Computed values

At the DD-PBE0 on HSE06 geometries level, a complex of a hafnium dopant on an yttrium site and a calcium dopant on an yttrium site in cubic yttrium oxide (charge -1, spin 1/2, on the Y site with 6 O at a mean 2.28 Å and the Y site with 6 O at a mean 2.28 Å, about C1 symmetry, nucleus: Y with 6 O at 2.27 to 2.35 Å, with the most spin) (remark: hardly checked against measurements for such a metal; the orbital term is left out, and may be large; the isotropic part lacks core polarization) shows an isotropic hyperfine constant a of yttrium-89 of -45.5 MHz and a ⁸⁹Y dipolar hyperfine coupling constant T (A∥ = A_iso + 2T) of -2.12 MHz.